First-principles data

r²SCAN gives Nb4RhC2 (Cmcm) a Vzz(Rh) of -10.1 ×10²¹ V/m², an EFG asymmetry (Rh) of 0.91, a Vzz(C) of -0.23 ×10²¹ V/m² and an EFG asymmetry (C) of 0.44.

r²SCAN predicts that KMg2ReN4 (Pmn21) has a mh* (∥ c) of 3.1 m_0, a hole effective mass along [010] of 4.5 m_0 and a hole effective mass along the a axis of 4.7 m_0.